Computed values

- Ge3Y5 (space group P6_3/mcm), (10-11) face, top layer half a plane of Y, then Ge, Y, YGe, Y, Ge and 2 Y: r²SCAN directionally averaged tensile surface stress 1.0 N/m
- AuBiNa2 (space group Cmcm), (310) face, top layer Bi, then Na: r2SCAN+rVV10 directionally averaged tensile surface stress -0.1 N/m
- Ni2Zn3Ge (space group Fd-3m), (111) surface, ending in half a plane of Ge over 3 Zn: r²SCAN directionally averaged tensile surface stress 1.4 N/m
- lanthanum fluorosulfide (space group P4/nmm), (111) face, top layer La, then S: r²SCAN directionally averaged tensile surface stress 0.9 N/m
- O11PW3 (space group P2_12_12_1), (001) face, top layer O, then WO, O, O and WO: r²SCAN directionally averaged tensile surface stress -1.2 N/m
- distrontium iridium tetroxide (space group I4/mmm), (101) face, top layer half a plane of O, then Sr: r²SCAN directionally averaged tensile surface stress 1.6 N/m
- CaSi3 (space group I4/mmm), (001) face, top layer half a plane of Ca, then Ca: r²SCAN directionally averaged tensile surface stress 0.4 N/m
- AgC6F5 (space group Cmcm), (310) surface, ending in F (out of C2F2) over F (out of C2F2), C, CF (out of C2F), F, C (out of C2F), F, C2F (out of C2F2), C, 2 Ag, C, C2F (out of C2F2) and C: r2SCAN+rVV10 directionally averaged tensile surface stress 0.1 N/m
- KOTl (space group C2/m), (31-1) face, top layer KOTl, then KOTl: r²SCAN directionally averaged tensile surface stress 0.5 N/m
- Ir2PdSn3Y3 (space group P-62m), (10-10) face, top layer half a plane of YPdSn, then Sn: r²SCAN directionally averaged tensile surface stress 1.3 N/m
- Co2Pt (space group C2/m), (100) face, top layer half a plane of Co, then CoPt: r²SCAN directionally averaged tensile surface stress 1.3 N/m
- hcp Ag (space group P63/mmc), (10-11) surface, ending in Ag over Ag: r²SCAN directionally averaged tensile surface stress 1.1 N/m